- α-MnMoO4-type VCrO4, (001) surface, top layer 2 O, then Cr (out of CrO) and 2 O, from the bulk band edges: HSE06 electron affinity 4.55 eV
- Sr2MnZrS5 in Cmc21, (010) surface, ending in half a plane of S over MnS, from the bulk band edges: HSE06 electron affinity 5.00 eV
- ullmannite-type IrSbSe in #198, (110) surface, top layer Se, then Ir2SbSe, from the bulk band edges: HSE06 electron affinity 3.57 eV
- K2CdCr2O8·2H2O in P-1, (01-1) surface, ending in KH over O, from the bulk band edges: r2SCAN electron affinity 3.03 eV
- monoclinic Ti3Bi4O12, (010) surface, top layer 2 O, then 2 O and O, from the bulk band edges: HSE06 electron affinity 3.40 eV
- AgCoPtO4 in Imma, (001) surface, ending in half a plane of Ag over 2 O, from the bulk band edges: HSE06 electron affinity 4.07 eV
- LiNdTi2O6 in Pmc21, (010) surface, ending in 2 O over O and Li, from the bulk band edges: r2SCAN (remark: 4f levels left out) electron affinity 3.55 eV
- ZrSr6O8 in #225, (100) surface, top layer O, then Sr4O2, from the bulk band edges: HSE06 electron affinity -0.42 eV
- BaLuCuFeO5 in P4mm, (103) surface, ending in O over Cu, half a plane of O and LuO, from the bulk band edges: r2SCAN+U electron affinity 4.33 eV
- CsSi(P2O7)F in P21, (100) surface, ending in O over F, O and Si, from the bulk band edges: HSE06 electron affinity 2.01 eV
- Eu2PdH4 in Pnma, (010) surface, ending in H over Eu2PdH2, from the bulk band edges: HSE06 electron affinity 1.94 eV
- mullite-type Ga4Bi2O9, (100) surface, top layer Bi, then GaO, from the bulk band edges: r2SCAN electron affinity 2.02 eV